Compound; Case; Functional; Remark; Height of the middle anion above the metals' mean at s = 4.67 Å [Å]
α-In2Se3-type monolayer of Al2Se2Te (Se-Al-Se-Al-Te from the bottom); the polar form is the one with its fourfold metal below, uniform polarization reversal at fixed lattice, starting with the fourfold metal below and sixfold above, s is the path length over all atoms; r2SCAN+rVV10; not checked against measurements; -0.37